{"compound": "ScYN2", "space_group": "P3m1", "method": "MS2", "average volume per atom [A^3/atom]": 15}